Ti2Zn5Ir (space group I4/mmm)
functional: GGA-PBEsol
remark: doubtful: the cell and its end members may not have kept one structure
enthalpy of mixing ΔH_mix from the Pm-3m end members TiIr3 and TiZn3: 29.32 meV/atom

TiZnIr2 (space group P4/mmm)
functional: PET-OMAD-S (machine-learned potential)
remark: doubtful: the cell and its end members may not have kept one structure
enthalpy of mixing ΔH_mix from the Pm-3m end members TiIr3 and TiZn3: -68.56 meV/atom

TiZn2Ir (space group P4/mmm)
functional: PET-OMAD-S (machine-learned potential)
remark: doubtful: the cell and its end members may not have kept one structure
enthalpy of mixing ΔH_mix from the Pm-3m end members TiIr3 and TiZn3: 3.170 meV/atom